According to r²SCAN, the 102 O atoms in In-Ga-Zn oxide (amorphous, 3:2:1 metal atomic ratio) (no defects, quench #6) (remark: not checked against measurements; a learned potential made the glass) has a standard deviation of per-atom O 1s binding-energy shifts in the initial-state approximation of 0.33 eV, a lowest initial-state O 1s core-level shift (CLS) with respect to the mean binding energy of -0.81 eV and a most positive initial-state O 1s chemical shift from the average binding energy of these oxygen atoms of 0.77 eV.